First-principles data

* copper (space group Fm-3m), Mo-N pair (Mo on Cu's site and interstitial N), supercell of 108 sites, pair distance 4.10 Å, 1 shared host neighbour, N with 6 neighbouring Cu: r2SCAN closest N-Cu contact 1.89 Å